Computed values

Compound & Symmetry & System & Theory & Remark & Result & experiment \\
\hline
BeZnS2 & Pna21 & (100) surface, 9.3 Å film & WC & doubtful: it includes the strain energy of another functional's geometry & surface energy 0.67 J/m2 & - \\
AuC2Hf4S & P-6m2, hexagonal & neutral point defect V(C), 32-atom simulation cell & r2SCAN & - & density of states within about 0.4 eV of the Fermi level 0.427 states/eV per atom & - \\
CdHK2Sb & P21/m, monoclinic & - & r2SCAN & - & volume 29.0 Å³/atom & - \\
AsGa4In3Sb6 & Cm, monoclinic & point defect Ge(Sb) (site 1 of 6), 1 out of 18 & r2SCAN & - & substitution energy 0.60 eV & - \\
CHf2N (110) surface & P4/nmm, tetragonal & 11.4 Å thick & r2SCAN & - & density of states within about 0.2 eV of the Fermi level 0.182 states/eV per atom & - \\
MgS3Te3Zn5 & P3m1, trigonal & neutral point defect V(Zn) (site 2 of 5), 36-atom simulation cell & r2SCAN & doubtful & net spin moment of the cell 0.313 μB; largest spin moment on one atom 0.057 μB & - \\
Al2CaPt & - & slab model of the (11-20) surface, thickness t ≈ 9 Å (ordered-cell indices) & PBEsol & - & calculated band gap 0.00 eV & - \\
PSeY & Cm, monoclinic & - & vdW-DF2 & - & calculated gap between filled and empty levels 0.000 eV & - \\
Mg2Pb3S3Se2 & C2/m, monoclinic & point defect As(S) (next to 3 Mg and 3 Pb), 1 out of 9 & GAM & - & calculated gap between filled and empty levels 0.000 eV & - \\
tetragonal triuranium silicide & - & - & PBEsol & - & formation energy -0.24 eV/atom & formation enthalpy -22 kcal/mol (298 K) \\
Al3Co4Ni (11-20) surface & R3m, rhombohedral & 6.5 Å thick & PBEsol & - & calculated band gap 0.00 eV & - \\
SrMgIn3 & I-4m2 & Ag substituting for In (5-fold site), 1 in 15 & HSE06 & - & substitution energy 0.04 eV & - \\